DFT results

## HfF4(100), reaction Hf* + 4 F* + 3 CH3OH(g) → Hf vacancy + HfF(OCH3)3(g) + 3 HF(g) at a top Hf atom (originally bonded to 6 F), 1.52 nm² cell
rev-vdW-DF2//r²SCAN+rVV10 results
remark: r2SCAN+rVV10 missed its lab check on which materials etch
overall reaction energy, normalised to the number of atoms removed: 3.93 eV

## α-AlF3(01-12) plus one AlF3 unit, reaction Al* + 3 F* + 2 SiBr4(g) → AlFBr2(g) + 2 SiFBr3(g) at the added Al atom (originally bonded to 5 F), A = 1.92 nm² per surface cell
r²SCAN+rVV10 results
remark: this method missed its lab check on which materials etch
overall reaction energy, normalised to the number of atoms removed: 2.85 eV

## amorphous HfF4, reaction Hf* + 4 F* + 2 NH3(g) → Hf vacancy + HfF4(NH3)2(g) at a top Hf atom (originally bonded to 6 F), 1.39 nm² cell
r²SCAN+rVV10 results
remark: not checked against measurements; one site of one small amorphous model
overall reaction energy, normalised to the number of atoms removed: 0.95 eV

## Cl-terminated (-111) surface of monoclinic HfO2 with 9.2 Cl atoms per nm², reaction Hf* + 4 Cl* + 4 HBr(g) → Hf vacancy + HfBr4(g) + 4 HCl(g) at a top Hf atom (originally bonded to 4 O and 3 Cl), A = 1.31 nm² per surface cell
r²SCAN+rVV10 results
remark: this method missed its lab check on which materials etch; includes the strain of a crowded layer; may include a rearrangement of the surface
overall reaction energy, normalised to the number of atoms removed: 1.51 eV

## fluorinated α-Al2O3(0001) with 15.3 F/nm², reaction Al* + 3 F* + 3 Zn(C2H5)2(g) → Al vacancy + Al(C2H5)3(g) + 3 ZnF(C2H5)(g) at a top Al atom (originally bonded to 3 O and 3 F), A = 1.37 nm² per surface cell
r²SCAN+rVV10 results
remark: this method missed its lab check on which materials etch
overall reaction energy, normalised to the number of atoms removed: 7.17 eV